Calculations on S at a vacancy trap on the Al sublattice of copper dialuminide (I4/mcm, no. 140) (S next to 4 Al and 2 Cu) with r2SCAN meta-GGA (remark: not checked against measurements) yield a ZPE-uncorrected E_bind(S_i–vacancy) with attraction taken as positive of 1.29 eV and an interstitial S–vacancy binding energy including zero-point energy (positive = attractive) of 1.31 eV.

With r2SCAN meta-GGA, we obtain for S trapped at a vacancy in Ir (Fm-3m) (S next to 8 Ir) (remark: not checked against measurements; the small cell strains the interstitial, raising its energy) a ZPE-uncorrected E_bind(S_i–vacancy) with attraction taken as positive of 4.19 eV and an interstitial S–vacancy binding energy including zero-point energy (positive = attractive) of 4.23 eV.

Calculations on S at a vacancy trap on the Ru sublattice of ruthenium monosilicide (Pm3̄m, no. 221) (S next to 6 Si and 2 Ru) with r2SCAN+rVV10 on rescaled r2SCAN geometries (remark: not checked against measurements; the small cell strains the interstitial, raising its energy) yield a ZPE-uncorrected E_bind(S_i–vacancy) with attraction taken as positive of 3.67 eV and a trapping energy of interstitial sulfur at the vacancy (positive if trapping is favourable, including r2SCAN zero-point energy) of 3.70 eV.